Simulation summary

PET-MAD-S 1.6 (machine-learned potential) run on SrMgCu2As2 (P-3m1) finished: elastic modulus C44 = 26.48 GPa, Poisson's ratio νH in the Hill approximation = 0.282, longitudinal acoustic velocity (polycrystalline average) = 4.217 km/s, speed of sound (shear waves, polycrystal) = 2.323 km/s, elastic-constant Debye temperature TD = 288.4 K